Calculations on orthorhombic SrTiH5 (No. 62) with r2SCAN yield an electron density-of-states effective mass of 10 m0, a N_C (300 K) of 8.3e+20 per cm³, a gap to the next-higher conduction band in the same spin channel of 0.00 eV, a hole effective mass of 2.5 m0, a valence band DOS mass of 5.4 m0 and a N_v at room temperature of 3.1e+20 per cm³.